First-principles data

YNbO₄ (yttrium orthoniobate) (P2₁), (001)-plane biaxial strain: -2%; r2SCAN; hole effective mass (harmonic mean over directions) 1.721 m0; E(ε) − E(0) 10.60 meV per atom; mean in-plane stress σ∥ (positive = tensile) -6.947 GPa
Li4AgF5 (C2/m), +1.5% biaxial strain in the (001) plane, other dimensions held; PBE; effective mass of electrons 1.01 m0
buetschliite (C₂CaK₂O₆), (101̄0)-plane biaxial strain: -2%; PBEsol; E(ε) − E(0) 3.921 meV per atom; mean in-plane stress σ∥ (positive = tensile) -2.088 GPa
GeSi₁₁ (Pmm2); PET-OMAD-S (machine-learned potential); formation enthalpy 0.00 eV/atom
ordered Mg₀.₅Zn₀.₅O (P3m1), (0001)-plane biaxial strain: +1%; PBE; εzz (z normal to the (0001) plane) -1.062 %
hexagonal lanthanum oxysulphide, (101̄0)-plane biaxial strain: -1.2%; PBEsol; static dielectric constant κ 15.8
β-PbO2 (P42/mnm); PBE; softest optical mode frequency at q = 0 (negative if unstable) -87.12 cm^-1
Hf2ZrNbO8 (I-42m); PBEsol (remark: doubtful); density of states within about 0.4 eV of the Fermi energy 0.331 states/eV per atom
CdSnMgO3 (Pmm2), at 12 GPa; PBEsol; atomic volume 12.0 Å3/atom
Li3SbNi2O6 (C2/m), C2/m order with 56% unlike pairs; HSEsol; theoretical electronic band gap 3.26 eV
LaYO₃ (lanthanum yttriate) (P3̄m1); PBEsol; theoretical electronic band gap 3.86 eV
ScInN2 (R-3m); PBEsol (remark: without LO-TO splitting); ω_max(Γ) 580 cm^-1